## Co10NiCu (space group P3m1), +1.6% biaxial strain in the (0001) plane
MACE-MPA-0 (machine-learned potential) results
energy relative to the unstrained cell: 6.710 meV/atom
mean in-plane stress, positive in tension: 5.844 GPa

## CrSb2 (space group Fdd2), +3% biaxial strain in the (010) plane, other dimensions held
PET-OMat-S (machine-learned potential) results
energy relative to the unstrained cell: 14.61 meV/atom
mean in-plane stress, positive in tension: 3.265 GPa

## Sn3S4Se2 (space group P3m1), +2.4% biaxial strain in the (0001) plane
LAK results
remark: doubtful: it includes the strain energy of another functional's geometry
energy relative to the unstrained cell: 1.046 meV/atom

## BiAgPCl (space group Pmn21, No. 31), uniaxially strained by +0.75% along [100]
PBE+D3(BJ) results
energy relative to the unstrained cell: 0.230 meV/atom
uniaxial stress, positive in tension: 0.421 GPa

## CrNaO2 (space group C2/m, No. 12), biaxially strained by -4.5% in the (001) plane, cell otherwise fixed
MACE-MPA-0 (machine-learned potential) results
energy relative to the unstrained cell: 52.09 meV/atom
mean in-plane stress, positive in tension: -19.25 GPa

## InNaBr4 (space group P3m1, No. 156), uniaxially strained by -1.5% along [11-20]
r²SCAN+D4 results
energy relative to the unstrained cell: 0.443 meV/atom
uniaxial stress, positive in tension: -0.351 GPa

## cubic BiRb3, uniaxially strained by +1.5% along [111]
DFT-PBE results
energy relative to the unstrained cell: 0.646 meV/atom
uniaxial stress, positive in tension: 0.283 GPa

## TaS2, sheet, +3.2% biaxial strain in its plane
PET-MAD-S 1.6 (machine-learned potential) results
energy relative to the unstrained cell: 16.90 meV/atom
mean in-plane stress, positive in tension: 2.649 N/m

## SiO2 (space group P6222), +3% biaxial strain in the (10-10) plane
non-SCC DFTB (tight binding) results
energy relative to the unstrained cell: 15.63 meV/atom
mean in-plane stress, positive in tension: 6.394 GPa

## TaNbMoP3 (space group R3), +0.8% biaxial strain in the (10-10) plane
SevenNet-0 (machine-learned potential) results
energy relative to the unstrained cell: 1.789 meV/atom
mean in-plane stress, positive in tension: 2.317 GPa

## 2H-SnS2, (0001) in-plane biaxial strain of -3.6%
revPBE+D3(BJ) results
energy relative to the unstrained cell: 28.52 meV/atom
mean in-plane stress, positive in tension: -6.269 GPa

## Mg2AsCl (space group R3m, No. 160), uniaxially strained by +1.5% along [0001]
PET-OMAD-S+D3(BJ) (machine-learned potential) results
remark: doubtful: it relaxed to a cell whose proportions differ from the given one's by over 8%
energy relative to the unstrained cell: 0.445 meV/atom
uniaxial stress, positive in tension: 0.345 GPa